DFT results

Within PBE, AlNbO4 (Imm2) is found to have a density of 3.004 g/cm³, a mean distance to the nearest neighbour of 1.836 Å, a lattice constant a of 3.815 Å, a lattice constant b of 6.022 Å, a lattice constant c of 8.850 Å and a mean distance from the Al site to its 5 nearest neighbours of 1.870 Å.
CoCuHf4 (C2/m, #12) (under uniaxial strain of -0.75% in the [010] direction) was studied in PBE, where its net moment equals 0.12 μB/atom.
ordered NbW0.5Mo1.5 (Cmm2, #35) was studied in PW91, where its calculated band gap equals 0.00 eV.
Within r2SCAN, anatase IrO2 (I41/amd) is found to have a bulk modulus of 214 GPa.
O4Pb2Ru (I4/mmm, #139) was studied in revPBE (remark: doubtful: it includes the strain energy of another functional's geometry), where its energy of formation equals -0.80 eV/atom.
Within revPBE, TaRuCN (Pmm2) (at 4 GPa) is found to have a calculated band gap of 0.00 eV.
CoCu3 (R-3m) was studied in vdW-DF2, where its net moment equals 0.42 μB/atom.
TiTa2NbC4 (P2/m) (-1.6% uniaxial strain along [010]) was studied in MACE-MPA-0 (machine-learned potential), where its volume equals 10.9 Å³/atom.